Simulation summary

With r2SCAN, we obtain for hexagonal Y5Ir19P12 (P-62m) a g(EF) of 0.36 per eV per atom.
Calculations on tetragonal Ca2FePt4Ge3 (P-4m2) with r2SCAN yield a g(EF) of 0.58 per eV per atom.